DFT results

| Compound | Case | Functional | Remark | Energy (enthalpy) relative to AbA BcB stacking [meV per unit cell] | Interlayer spacing between the facing atomic planes [Å] |
|---|---|---|---|---|---|
| a bilayer of MoSSe (Se-Mo-S from the bottom) on MoSSe (S-Mo-Se from the bottom) midway between AbA BcB and AbA CaC stacking | under a vertical pressure of 8 GPa, sites lettered from the bottom, anions in capitals | DFT (LDA) | not checked against measurements | 70.23 | 2.733 |